silicon-I, pair made of Sb on a lattice site and C on a lattice site (Sb_Si–C_Si), charge 0, spin 1/2, about C3v symmetry, nucleus: Si with 4 Si at 2.35 to 2.37 Å, 5.63 Å from the atom with the most spin, mean of 3 alike; r2SCAN on HSE06 geometries (remark: the isotropic part lacks core polarization); A_iso(²⁹Si): -22.1 MHz; b(²⁹Si) (A∥ = a + 2b): -0.88 MHz